HfO2(-111) (monoclinic, hydroxylated, 2.3 terminal OH nm⁻² + 2.3 bridging OH nm⁻²), O atom (in CH3O3S; bonded to S) of reacted MeSO3H (split into CH3O3S (on Hf) and H (on O)), coverage 0.76 per nm² / r²SCAN+rVV10 (remark: other products may be lower) / O–S bond length 1.44 Å / height z (z = 0 at the top heavy atom of the adsorbate-free surface) 1.6 Å
dried a-SiO2 with strained, exposed Si atoms and 1.4 free OH groups per nm², O atom (in CH3O3S; bonded to S, and to Si of the surface) of reacted MeSO3H (split into CH3O3S (on Si) and H (on O)), coverage 0.69 per nm² / r²SCAN+rVV10 (remark: one small patch, and a learned potential made the glass; the surface is metastable, as it has a lower form; other products may be lower) / O–S bond length 1.59 Å / adsorbate–substrate bond distance d(O–Si) 1.67 Å / height z (z = 0 at the top heavy atom of the adsorbate-free surface) -0.1 Å